Simulation summary

When cubic PbSr3O4 [Pm-3m] is calculated with SevenNet-0 (machine-learned potential) (remark: doubtful: the cell and its end members may not have kept one structure), the mixing energy relative to SrO and PbO in the Fm-3m structure is -3.186 meV per atom.